{"compound": "Ge7 Ta10(112̄0)", "space_group": "P3̄1m", "system": "7.7-Å-thick slab", "method": "PET-MAD-S 1.6 (machine-learned potential)", "surface energy [J/m2]": 2.1}
{"compound": "Ag1 Cu3 O12 V4", "space_group": "Im3̄", "system": "neutral Ag antisite on the vanadium site (Ag_V), 40-atom supercell, elemental reference states", "method": "r2SCAN", "formation energy [eV]": 8.2}